| crystal | symmetry | system | functional | electron work function [eV] |
|---|---|---|---|---|
| Sc3Zr intermetallic | No. 123 | (110) surface plane, 6.8-Å-thick slab | DFT (LDA) | 2.6 |